Computed values

Fe3 Mn2 Ni1 Pt6 [C2/m, no. 12]; PBEsol (remark: not the ground state); average distance from Ni to its 12 nearest neighbors: 2.661 Å; average distance from Mn to its 12 nearest neighbors: 2.687 Å